First-principles data

Formula, Space group, Case, Theory, Remark, Result
cubic AlCoIrV(110) surface, #216, film thickness 8.3 Å, PBEsol+DMFT, -, largest lasting moment of a d shell in the paramagnet 0.644 μB; largest instantaneous moment of a d shell 1.963 μB; mass enhancement of the quasiparticles 1.737
orthorhombic Ta₁₀Ge₅Si, #22, "tungsten incorporated on the tantalum sublattice (4-fold site), 1 of 20 replaced", SCAN+rVV10, doubtful: it includes the strain energy of another functional's geometry, substitution energy 1.0 eV
tetragonal GaIr₂W(110) surface, #123, film thickness 8.0 Å, HSE06, -, work function 4.8 eV
tetragonal RhZnLaGe₂, #119, -, r²SCAN+SOC, -, density of states within about 0.2 eV of the Fermi level 0.495 states/eV per atom
monoclinic Sn₂InAu₈(001) surface, #12, film thickness 6.4 Å, PBEsol, -, calculated band gap 0.0 eV
trigonal In₄N₃P, #156, "gallium incorporated on the indium sublattice (site 2 of 4), 1 of 16 replaced", PBEsol, -, substitution energy -0.3 eV
hexagonal IrV₃Zr₂, #194, "neutral antisite vanadium on the iridium sublattice, 36-site supercell", r²SCAN+D3(BJ), -, density of states within about 0.4 eV of the Fermi level 1.052 states/eV per atom
triclinic Ga₅In₂P₂As₅, #1, "aluminum incorporated on the indium sublattice (next to 4 As), 1 of 4 replaced", r²SCAN+D3(BJ)-ATM, -, substitution energy -0.6 eV
monoclinic Cd₂Cu₄Si₂Te₃Se₅, #8, -, PBEsol, -, energy of formation -0.2 eV per atom
monoclinic Ge₉C, #8, -, PBEsol, -, calculated band gap 0.0 eV
chalcopyrite cadmium tin phosphide, -, "bismuth incorporated on the phosphorus sublattice, 1 of 16 replaced", PBEsol, -, substitution energy 0.9 eV
tetragonal Pd₆MnSc, #123, "titanium incorporated on the manganese sublattice, 1 of 4 replaced", SOGGA, -, density of states within about 0.4 eV of the Fermi level 0.792 states/eV per atom; spin polarisation near the Fermi level 5.49 %; net spin moment of the cell 12.61 μB; largest spin moment on one atom 3.908 μB